Computed values

With DFT-r2SCAN, we obtain for ScNi3Al4 (Im-3m) (remark: doubtful: it includes the strain energy of another functional's geometry) a ΔH_mix relative to ScAl (Pm-3m) and NiAl (Pm-3m) of 341.8 meV/atom.